## the gas-phase dissociative electron attachment e⁻ + ZnEt(CF3) → Zn(CF3)⁻ + C2H5
r2SCAN-D4//ωB97X-D3(BJ) results
remark: not checked against measurements
thermochemical threshold energy at 0 K: 1.03 eV